Simulation summary

TlAuSb in Pna2_1, #33, lead substituting for thallium (Pb_{Tl}) (site 2 of 2), 1 out of 8 | r2SCAN+SOC (remark: doubtful: it includes the strain energy of another functional's geometry) | energy of substitution 0.23 eV
NiMnCa3O6 in R-3c, #167, neutral manganese vacancy (V_{Mn}), calculated in a cell of 44 atoms | EV93 (remark: not the ground state) | total spin moment ms of the cell 14.99 Bohr magnetons | largest single-site spin moment (m_max) 2.619 Bohr magnetons
ZnBeS2 in Pna2_1, #33, (100) surface plane, 15.5-Å-thick slab | HISS (remark: doubtful: it includes the strain energy of another functional's geometry) | surface energy per unit area 0.54 J/m²
Mo7W5 in P2/m, #10, neutral interstitial carbon (C_{i}), calculated in a cell of 24 atoms | r2SCAN | maximum displacement of a host atom from its unrelaxed position 0.360 Å
MgS2O7 in P-1, Se substituting for S (4-fold site), 1 in 8 | HSE06 | calculated largest Eg near the Fermi energy 6.498 eV | calculated ε(lowest unoccupied) − ε(highest occupied) 6.498 eV
Au6Si in R-3, #148 | HSEsol | D(E) averaged from about 0.4 eV below to about 0.4 eV above EF 0.238 states/eV per atom
RhSrGeSi2 in I4mm, #107, arsenic substituting for silicon (As_{Si}), 1 out of 10 | vdW-DF3-opt1 (remark: doubtful: it includes the strain energy of another functional's geometry) | energy of substitution -0.14 eV
TiNaCs2F6 in Fm-3m, #225, (110) surface plane, 9.3-Å-thick slab | PBEsol | surface energy per unit area 0.33 J/m²
Zn5PtLa6 in Cmmm, #65, (100) surface plane, 7.8-Å-thick slab | HSE06 | calculated bandgap 0.00 eV
Ta2CaO6 in C2/m, #12, (010) surface plane, 7.6-Å-thick slab | r2SCAN | electron affinity χ 2.48 eV
hexagonal GdH3 in P-3c1, #165, neutral hydrogen vacancy (V_{H}) (12-fold site), 24-atom simulation cell, Gd-rich chemical potentials | SOGGA (remark: doubtful: it includes the strain energy of another functional's geometry) | E_form 0.09 eV
MgSn7O8 in Amm2 | rev-vdW-DF2 | direction-averaged hole mass mh (harmonic mean) 2.193 m_e
GaZnFe4 in C2/m, #12, (110) surface plane, 7.0-Å-thick slab | HSE06 | net magnetic moment μ 1.85 μ_B/atom
double perovskite NbCoSr2O6 in Fm-3m, #225, neutral cobalt-on-niobium antisite defect (Co_{Nb}), calculated in a cell of 40 atoms | r2SCAN (remark: doubtful) | total spin moment ms of the cell 10 Bohr magnetons
CsHgTlCl6 in P312, (11-20) surface, 3.4 Å film | MACE-MPA-0 (machine-learned potential) | surface energy per unit area 0.03 J/m²
NiCoMg6O8 in P4/mmm, #123, neutral magnesium vacancy (V_{Mg}) (site 3 of 3), calculated in a cell of 32 atoms | PBEsol+U | total spin moment ms of the cell 11.99 Bohr magnetons | largest single-site spin moment (m_max) 3.054 Bohr magnetons
WMoS4, neutral S-on-Mo antisite in a sheet, 24-atom cell, from the pure elements | LDA (remark: doubtful: it includes the strain energy of another functional's geometry) | E_form 5.86 eV
Al5NiRu4 in P4/mmm, #123, (110) surface plane, 8.4-Å-thick slab | r2SCAN | ⟨dNN⟩ 2.529 Å | separation of the film's two opposite outermost atomic planes 6.337 Å | shortest nearest-neighbor distance 2.412 Å
Cd2MgSSe2 in Cmc2_1, #36, (100) surface plane, 18.9-Å-thick slab | PBEsol | electron affinity χ 4.44 eV
ZnAgAu2 in R-3m, #166 | PBEsol | elastic stiffness c13 116.1 GPa | elastic stiffness c33 216.8 GPa | elastic stiffness c44 33.29 GPa | Poisson's ratio (Voigt–Reuss–Hill average) 0.410 | aggregate compressional wave velocity VP 3.491 km s⁻¹ | polycrystalline transverse sound velocity 1.366 km s⁻¹
RhMg2Si in P6_3/mmc, #194, neutral rhodium vacancy (V_{Rh}), relative to the pure elements, supercell of 32 atoms | r2SCAN+D3(BJ)-ATM (remark: doubtful) | E_form 3.86 eV
Cu2Pd8Fe in C2/m, #12 | r2SCAN | a-axis length 13.70 Å | lattice parameter b 3.898 Å | cell parameter along the c axis 6.084 Å | mass per unit volume 11.01 g/cm3 | ⟨dNN⟩ 2.659 Å | ∠(a, c) of the conventional cell 106.3 °
W4Cr3CN6 in P3m1, #156 | HSE06 (remark: doubtful: it includes the strain energy of another functional's geometry) | enthalpy of formation 0.05 eV atom⁻¹
Hf2Zn2Ga in Cmmm, (110) surface, 4.0 Å film | HSE06 (remark: doubtful: it includes the strain energy of another functional's geometry) | surface energy per unit area 1.74 J/m²